DFT results

compound; system; theory; remark; result
an extra W atom in amorphous Si3N4; charge 0, mean over cells; DFT (r2SCAN); "a learned potential made the glass; the guest binds to a flaw of the glass in some cells"; "Q_Bader(W) at the initial minimum of the migration path 1.09 e; total magnetization at the starting point of the migration path 1 Bohr magnetons; first-neighbor distance of W at the starting point of the migration path 2.00 angstrom; deformation energy of the glass, initial site of the hop 6.59 eV"
reaction of Pt(CH₃)₂(CO)₂ with HCOOH to form Pt(HCOO)(CH₃)(CO)₂ and CH₄ in the gas phase; -; transition-state theory with Eckart tunneling on PBE0-D3(BJ)//ωB97X-D3(BJ); the same calculation in ωB97M-V missed its lab check on rates; "log10 rate constant (cm3 molecule-1 s-1, 100 °C, high-P limit) -29.5; log10 rate constant (cm3 molecule-1 s-1, 200 °C, high-P limit) -26.3; log10 rate constant (cm3 molecule-1 s-1, 300 °C, high-P limit) -24.3; log10 rate constant (cm3 molecule-1 s-1, 400 °C, high-P limit) -22.8"
wurtzite BeO; boron replacing beryllium (B_Be), net spin moment: 1 μB for charge -2, 0 μB for charge -3, metastable defect configuration for charge -2; HISS; "one charge is never the lowest (negative U); such values missed their lab check"; "optical ionization energy (vertical) for electron detrapping from charge -3 4.78 eV; classical (Franck-Condon) emission energy for radiative hole capture at charge -3 6.07 eV"
Ru(0001) + 1/4 ML O (hcp hollows, 2×2); "band of the antisymmetric C-H stretch of CH3 bonded to N (the higher in wavenumber of 2 such; 9 modes per cell) at the reacting site after the step Ti(NMe2)4 → Ti(NMe2)3* + NMe2*, cell area 1.0 nm²"; r2SCAN+rVV10; "not checked against measurements; the product may have lower forms"; absolute IR intensity A per cell (E-field perpendicular to the surface) 18 km/mol